Calculated properties

Crystal, System, Functional, Remark, Initial-state O 1s binding energy relative to the average for oxygen in the defect-free film [eV], Initial-state oxygen 1s core-electron binding energy minus that of the same atom without the defect [eV]
amorphous InGaZnO4 (cooled at 270 K/ps), "O atom (bonded to 3 In and 1 Ga; 2.69 Å from the defect) at interstitial H (charge -1; as H on metal; nearest metals Ga at 1.7 Å, Zn at 1.8 Å, Zn at 2.6 Å, In at 3.0 Å and Ga at 3.1 Å)", r²SCAN, "not checked against measurements; a learned potential made the glass; usually not the lowest form at this charge; without the cell's charged background, about 0.2 eV higher per unit of positive charge; with the core hole its sign may differ", 0.02, -0.19